Calculated properties

r2SCAN run on Al3Ga2As4Sb [Imm2], neutral interstitial fluorine atom (F_i), 30 atoms per supercell finished: largest atomic shift in the host crystal = 0.408 Å
r2SCAN run on Sn2Hf2S5Te3 [Cm], neutral tin self-interstitial (Sn_i), 36 atoms per supercell finished: largest atomic shift in the host crystal = 0.356 Å
r2SCAN run on MnSb4Se7 [C2/m], neutral interstitial oxygen atom (O_i), 36 atoms per supercell (remark: not the ground state) finished: largest atomic shift in the host crystal = 1.351 Å
r2SCAN run on SnBa2Ge [P2_1/m], neutral germanium-site vacancy (VGe), 32 atoms per supercell finished: largest atomic shift in the host crystal = 0.140 Å
r2SCAN run on CoCs3Cl5 [I4/mcm], neutral interstitial lithium atom (Li_i), 36 atoms per supercell finished: largest atomic shift in the host crystal = 0.807 Å
r2SCAN run on PtHfGe [Pnma], neutral interstitial hydrogen atom (H_i), 24 atoms per supercell finished: largest atomic shift in the host crystal = 0.270 Å
r2SCAN run on MgGa3 [Pm-3m], neutral Ga interstitial, 32-atom cell finished: largest atomic shift in the host crystal = 0.478 Å
r²SCAN+rVV10 run on W3MoS3Te5 [P1], neutral H interstitial, 24-atom cell finished: largest atomic shift in the host crystal = 0.074 Å
r2SCAN run on PdBaP [P2_13], neutral interstitial carbon atom (C_i), 24 atoms per supercell finished: largest atomic shift in the host crystal = 0.593 Å
r2SCAN run on Pd5CuSn2 [Pbam], neutral N interstitial, 32-atom cell finished: largest atomic shift in the host crystal = 0.324 Å
r2SCAN run on YFrPo2 [P6_3/mmc], neutral interstitial hydrogen atom (H_i), 32 atoms per supercell finished: largest atomic shift in the host crystal = 0.130 Å
r2SCAN run on Ti2HfC [Cmmm], neutral interstitial oxygen atom (O_i), 36 atoms per supercell finished: largest atomic shift in the host crystal = 0.146 Å
r2SCAN run on AlIn2Mg9 [P4/mmm], neutral interstitial nitrogen atom (N_i), 48 atoms per supercell finished: largest atomic shift in the host crystal = 0.228 Å
PBEsol run on GaSnCsF6 [P1], neutral gallium self-interstitial (Ga_i), 27 atoms per supercell finished: largest atomic shift in the host crystal = 0.830 Å
r2SCAN run on Cu4Hf3Si4 [C2/m], neutral interstitial hydrogen atom (H_i), 33 atoms per supercell finished: largest atomic shift in the host crystal = 0.056 Å
r2SCAN run on In3AlAsSb3 [C2], neutral Al interstitial, 48-atom cell (remark: doubtful: the result may have an error that comes from the set-up or the analysis) finished: largest atomic shift in the host crystal = 2.749 Å
r2SCAN run on ZrTa5Mo6 [C2/m], neutral Ta-on-Mo antisite (14-fold site), 24-atom cell finished: largest atomic shift in the host crystal = 0.051 Å
r2SCAN run on V6SiC3 [P2_1/m], neutral vanadium-site vacancy (v_V) (site 3 of 6), 40 atoms per supercell finished: largest atomic shift in the host crystal = 0.202 Å
r2SCAN run on InPt4Hf [P2_1/m], neutral interstitial argon atom (Ar_i), 24 atoms per supercell finished: largest atomic shift in the host crystal = 1.966 Å
r2SCAN run on GeSi4C5 [C2], neutral carbon-site vacancy (VC) (site 3 of 3), 40 atoms per supercell finished: largest atomic shift in the host crystal = 0.446 Å
r2SCAN run on Bi2IrLiO6 [R3], neutral oxygen-site vacancy (VO) (next to 1 Ir), 30 atoms per supercell finished: largest atomic shift in the host crystal = 0.262 Å
r2SCAN run on OsBaTeO6 [P312], neutral barium self-interstitial (Ba_i), 27 atoms per supercell finished: largest atomic shift in the host crystal = 0.473 Å
HSE06 run on Mg2Cd5ZnS8 [Cm], neutral Mg interstitial, 32-atom cell finished: largest atomic shift in the host crystal = 1.462 Å
r2SCAN run on TaVO4 [P2/c], neutral oxygen self-interstitial (O_i), 24 atoms per supercell finished: largest atomic shift in the host crystal = 0.515 Å